According to HSE06+D3, monoclinic InGa₃Te₁₀ (space group Cm, no. 8) has a mixing energy relative to Ga₂Te₅ and In₂Te₅ in the Cmc21 structure of 3.778 meV/atom.

According to DFT-LDA, In3GaTe10 (space group Cm) (remark: doubtful: it includes the strain energy of another functional's geometry) has a mixing energy relative to Ga₂Te₅ and In₂Te₅ in the Cmc21 structure of 2.573 meV/atom.